Calculated properties

Crystal	Space group	Case	Theory	Remark	CBM effective mass [m_0]	expt.
MgHgSeTe	R3m	-	GGA-PBEsol	doubtful: the gap is so narrow that the bands may be inverted	0.04	-
6H-SiC	P63mc	-	GGA-PBEsol	-	0.49	electron mass = 0.61 m_e (6H)
LiBaAs	P-6m2	at 0.5 GPa	WC	-	0.11	-
InP	-	-	mBJ	-	0.12	electron mass = 0.077 m_e (zincblende, 300 K)
stishovite (SiO2)	P42/mnm	-	TASK	-	0.47	SiO2 (amorphous): electron mass = 0.5 m_e (film, tunnelling effective mass, thermally grown thin oxide, Fowler-Nordheim tunnelling)
NaCl-type SrS	-	+3% shear strain between [001] and [110]	GGA-PBEsol	doubtful	0.40	-
B2NP	P-4m2	-	GGA-PBE	-	0.27	-
ScInAlN3	P3m1	-	r2SCAN+rVV10	-	0.57	-
AgGaS2	I-42d	on the lattice of AgGaSe2	GGA-PBE	-	0.10	-
Rb₃KCl₄	Pm-3m	-	GGA-PBEsol	-	0.43	-
cubic perovskite KMgH₃	-	-2.25% uniaxial strain along [111]	mBJ	-	0.46	-
Na3Y2LuS6	C2/m	-	DFT-LDA	doubtful	0.48	-
Tl₂CdCl₄	I4/mmm	on the lattice of Cs2CdCl4	GGA-PBEsol	-	0.41	-
MgZnO2	P-6m2	-3% biaxial strain in the (0001) plane, other dimensions held	optB88-vdW	-	0.26	-
niningerite (MgS)	-	-	PBEsol+D3	-	0.34	-
KO3Br	R3m	+1.2% biaxial strain in the (0001) plane	r²SCAN	-	0.67	-
half-Heusler TiNiSn	F-43m	at 7.5 GPa	WC	-	0.73	TiNiSn (half-Heusler, F-43m): electron mass = 1.9 m_e (polycrystal, 1.3e+19 carriers per cm³, 298 K, density-of-states, derived from Seebeck coefficient and carrier density, minor Ti6Sn5 and Sn phases, Seebeck and Hall)
RbNa₃Br₄	Pm-3m	-	GGA-PBEsol	-	0.34	-
BeSO4	I-4	-	GGA-PBEsol	-	0.61	-
ScF3	Pm-3m	-	r²SCAN	doubtful	1.65	-
BNO₄	I-4	-	GGA-PBEsol	-	2.04	-
w-BN	-	-	rSCAN	-	0.41	-
Sc₂GaN₃	I4/mmm	-1.5% uniaxial strain along [001]	GGA-PBE	-	0.25	-
cubic BAs	-	-1.6% biaxial strain in the (111) plane	BLYP	-	0.32	-
O3-NaScO2	R-3m	+2% biaxial strain in the (0001) plane	GGA-PBEsol	-	1.20	-
matlockite (PbFCl)	P4/nmm	-	r²SCAN	-	0.44	-
InAlPAs	Pmm2	-1.5% biaxial strain in the (001) plane	PBEsol+D3(BJ)	-	0.31	-
ZnO	F-43m	+1% biaxial strain in the (001) plane	r²SCAN	-	0.18	unstrained ZnO (wurtzite, P63mc): electron mass = 0.28 m_e (isotropic)
Ca₃NSb	Pm-3m	-	revPBE+D3(BJ)	-	0.15	-
ScCuS₂	P3m1	-0.8% uniaxial strain along [0001]	GLLB-SC	-	0.81	-
AlBN2	P3m1	-2.25% uniaxial strain along [1-100], other dimensions held	GGA-PBE	-	0.50	-
CsRb2I3	P-3m1	-	GGA-PBE	-	0.30	-